Q: What does SevenNet-l3i5 (machine-learned potential) give for Rh1 Sr2 Zn1 [Amm2]?
A: The frequency of the lowest Γ-point optical mode (negative values denote imaginary frequencies) is 66.27 cm⁻¹.

Q: What does PET-OMAD-S (machine-learned potential) give for Ge5 Se7 Sn2 [R-3m]?
A: The frequency of the lowest Γ-point optical mode (negative values denote imaginary frequencies) is -69.78 cm⁻¹.

Q: What does rev-vdW-DF2 give for AlPSe [P21/m]?
A: The frequency of the lowest Γ-point optical mode (negative values denote imaginary frequencies) is 87.64 cm⁻¹.

Q: What does MACE-MPA-0 (machine-learned potential) give for Ba2 Co1 Pt1 Sb2 [P-6m2]?
A: The frequency of the lowest Γ-point optical mode (negative values denote imaginary frequencies) is 34.80 cm⁻¹.

Q: What does rigid-ion Morse (force field) give for Mn1 O3 Zr1 [R3c]?
A: The frequency of the lowest Γ-point optical mode (negative values denote imaginary frequencies) is 138.8 cm⁻¹.

Q: What does PET-OMat-S (machine-learned potential) give for O5 Sb1 Ta1 [Pmc21] (remark: doubtful)?
A: The frequency of the lowest Γ-point optical mode (negative values denote imaginary frequencies) is 22.69 cm⁻¹.

Task: estimate the PBEsol result for Al3 As3 Ga4 P4 [Imm2].
Answer: frequency of the lowest Γ-point optical mode (negative values denote imaginary frequencies) 53.25 cm⁻¹

Q: What does MACE-MPA-0 (machine-learned potential) give for Pt2 Ta3 [I4/mmm]?
A: The frequency of the lowest Γ-point optical mode (negative values denote imaginary frequencies) is 75.81 cm⁻¹.

Task: estimate the PET-OMat-S (machine-learned potential) result for Co1 Ge2 Ni1 Si2 Zr4 [Cm].
Answer: frequency of the lowest Γ-point optical mode (negative values denote imaginary frequencies) 102.8 cm⁻¹

Task: estimate the MACE-MPA-0 (machine-learned potential) result for Lu1 O7 Si2 Y1 [C2].
Answer: frequency of the lowest Γ-point optical mode (negative values denote imaginary frequencies) 101.2 cm⁻¹

Task: estimate the SevenNet-l3i5 (machine-learned potential) result for Co3 Mn1 Se2 Te2 [Cmm2].
Answer: frequency of the lowest Γ-point optical mode (negative values denote imaginary frequencies) 61.80 cm⁻¹

Q: What does PET-OMAD-S (machine-learned potential) give for As1 Cl3 Hg3 [Pm]?
A: The frequency of the lowest Γ-point optical mode (negative values denote imaginary frequencies) is 15.46 cm⁻¹.

Task: estimate the rVV10 result for C5H5N3O [P-1] (at 8 GPa).
Answer: frequency of the lowest Γ-point optical mode (negative values denote imaginary frequencies) 70.86 cm⁻¹

Q: What does PBEsol give for Al1 In2 N3 [Cmc21]?
A: The frequency of the lowest Γ-point optical mode (negative values denote imaginary frequencies) is 100.9 cm⁻¹.

Task: estimate the SevenNet-0 (machine-learned potential) result for Ge2 Pb3 Sn1 [I-4m2].
Answer: frequency of the lowest Γ-point optical mode (negative values denote imaginary frequencies) 14.15 cm⁻¹

Q: What does PET-OMat-S (machine-learned potential) give for Mo1 Si2 V5 [P-4m2]?
A: The frequency of the lowest Γ-point optical mode (negative values denote imaginary frequencies) is 165.2 cm⁻¹.

Task: estimate the CHGNet 0.3.0+D3(BJ) (machine-learned potential) result for CH7F5N6O2S [P-1] (remark: doubtful: it relaxed to a cell whose proportions differ from the given one's by over 8%).
Answer: frequency of the lowest Γ-point optical mode (negative values denote imaginary frequencies) 36.22 cm⁻¹

Task: estimate the PET-OMat-S (machine-learned potential) result for Fe2 Ni1 Pt2 Rh3 [Amm2].
Answer: frequency of the lowest Γ-point optical mode (negative values denote imaginary frequencies) 88.47 cm⁻¹

Q: What does MACE-MPA-0 (machine-learned potential) give for Cd3 Rh2 [P-3m1]?
A: The frequency of the lowest Γ-point optical mode (negative values denote imaginary frequencies) is 78.99 cm⁻¹.

Q: What does PET-MAD-S 1.6 (machine-learned potential) give for Mo15 Se19 Sn2 [R-3c] ((0001) in-plane biaxial strain of -1%)?
A: The frequency of the lowest Γ-point optical mode (negative values denote imaginary frequencies) is -46.23 cm⁻¹.

Task: estimate the PET-OMat-S (machine-learned potential) result for Cd2 Hg4 S5 Se1 [P3m1].
Answer: frequency of the lowest Γ-point optical mode (negative values denote imaginary frequencies) 18.61 cm⁻¹

Task: estimate the rVV10 result for C24H15BiF6O8S8 [P-1].
Answer: frequency of the lowest Γ-point optical mode (negative values denote imaginary frequencies) -1032 cm⁻¹

Task: estimate the MACE-MPA-0 (machine-learned potential) result for ordered Hg0.75Mg0.25S0.25Te0.75 [R3m].
Answer: frequency of the lowest Γ-point optical mode (negative values denote imaginary frequencies) 18.83 cm⁻¹

Task: estimate the PET-OMat-S (machine-learned potential) result for Ge6 Si5 Ta1 [C222].
Answer: frequency of the lowest Γ-point optical mode (negative values denote imaginary frequencies) 66.28 cm⁻¹

Task: estimate the MACE-MPA-0 (machine-learned potential) result for Al4 Fe1 Ir2 [I4/mmm].
Answer: frequency of the lowest Γ-point optical mode (negative values denote imaginary frequencies) 73.09 cm⁻¹

Q: What does r²SCAN give for In1 Mn1 Ni1 Rh1 [Pmmm]?
A: The frequency of the lowest Γ-point optical mode (negative values denote imaginary frequencies) is 111.7 cm⁻¹.

Task: estimate the MACE-MPA-0 (machine-learned potential) result for Fe2 Pt5 Zn1 [I4/mmm].
Answer: frequency of the lowest Γ-point optical mode (negative values denote imaginary frequencies) 71.38 cm⁻¹

Q: What does MACE-MPA-0 (machine-learned potential) give for H6 La1 Rh1 [R-3m]?
A: The frequency of the lowest Γ-point optical mode (negative values denote imaginary frequencies) is 66.47 cm⁻¹.

Task: estimate the r2SCAN+D3(BJ) result for C8H20AsLiO4 [C2/c] (P = 3 GPa).
Answer: frequency of the lowest Γ-point optical mode (negative values denote imaginary frequencies) 44.70 cm⁻¹

Task: estimate the SevenNet-l3i5 (machine-learned potential) result for Ni2 Sc7 Te2 [Imm2].
Answer: frequency of the lowest Γ-point optical mode (negative values denote imaginary frequencies) 53.20 cm⁻¹

Task: estimate the SevenNet-0+D3(BJ) (machine-learned potential) result for C7H7IO4 [P-1] (remark: doubtful: it relaxed to a cell whose proportions differ from the given one's by over 8%).
Answer: frequency of the lowest Γ-point optical mode (negative values denote imaginary frequencies) 21.23 cm⁻¹

Task: estimate the SevenNet-l3i5 (machine-learned potential) result for Co1 Fe3 Pt4 [P4/mmm].
Answer: frequency of the lowest Γ-point optical mode (negative values denote imaginary frequencies) 45.17 cm⁻¹